Q: What does r2SCAN+rVV10 give for triclinic C4H18N2O9P2 in P-1?
A: The nearest neighbours (H–O) is 0.98 Å, the nearest neighbours (H–N) is 1.03 Å, the nearest neighbours (C–H) is 1.09 Å and the nearest neighbours (P–O) is 1.49 Å.